Calculated properties

formula	symmetry	theory	remark	E_mix (ref. GaN and InN, both Fm-3m) [meV atom⁻¹]
InGa3N4	Pm-3m	PBEsol	doubtful: the cell and its end members may not have kept one structure	102.8
ordered In0.5Ga0.5N	P4/mmm, #123	PBEsol	-	117.8